Simulation summary

Task: estimate the r²SCAN result for B on Si's site with added H near the interface of SiO2 on Si0.75Ge0.25(001) strained to Si (3.5 Å into the Si0.75Ge0.25 from interface 1) (remark: one site in one model; one charge is only metastable; its depth differs with its charge; the same calculation in HSE06 missed its lab check).
Answer: -1/-2 trap level above the Si₀.₇₅Ge₀.₂₅ valence band edge 1.09 eV

Task: estimate the HISS result for Au on Si's site near the interface of pseudomorphic Si0.75Ge0.25 on Si(001) (2.1 Å into the Si0.75Ge0.25 from interface 1, at a site bonded to 4 Si) (remark: one site in one model).
Answer: +1/0 trap level above the Si₀.₇₅Ge₀.₂₅ valence band edge 0.15 eV, 0/-1 trap level above the Si₀.₇₅Ge₀.₂₅ valence band edge 0.49 eV and -1/-2 trap level above the Si₀.₇₅Ge₀.₂₅ valence band edge 1.11 eV